Computed values

Task: estimate the r²SCAN result for CuMnSeTe in No. 8.
Answer: average DOS within approximately ±0.4 eV of the Fermi level 0.470 states/eV per atom and largest local spin magnetic moment μ$_{spin}$ 4.161 Bohr magnetons

Q: What does AM05 give for gallium replacing germanium in TaW$_{4}$Ge$_{2}$Si$_{8}$ in No. 139 (x_Ga = 25%)?
A: The average DOS within approximately ±0.4 eV of the Fermi level is 0.194 states/eV per atom.

Q: What does r2SCAN+D3(BJ)-ATM give for Ru4SeCl9Br2 in Pmm2 (far pair)?
A: The average DOS within approximately ±0.4 eV of the Fermi level is 0.620 states/eV per atom.

Q: What does v2-sregTM give for tantalum replacing niobium in NbMo$_{7}$ in No. 166 (1 in every 4 substituted)?
A: The average DOS within approximately ±0.4 eV of the Fermi level is 0.550 states/eV per atom.

Q: What does GGA-PBEsol give for Sr6Ga5N in R-3c?
A: The average DOS within approximately ±0.4 eV of the Fermi level is 0.425 states/eV per atom.

Q: What does r²SCAN give for lead replacing aluminum in Ta$_{6}$AlGe in No. 200 (1 in every 4 substituted)?
A: The average DOS within approximately ±0.4 eV of the Fermi level is 0.946 states/eV per atom.

Q: What does HSE give for neutral silver on the tin site in Ag$_{2}$SnSb in No. 11 (calculated in a cell of 32 atoms)?
A: The average DOS within approximately ±0.4 eV of the Fermi level is 0.310 states/eV per atom.

Task: estimate the r2SCAN+D3(BJ)-ATM+SOC result for lanthanum replacing yttrium in Mg$_{2}$YPd$_{3}$ in No. 123 (1 in every 4 substituted).
Answer: average DOS within approximately ±0.4 eV of the Fermi level 0.423 states/eV per atom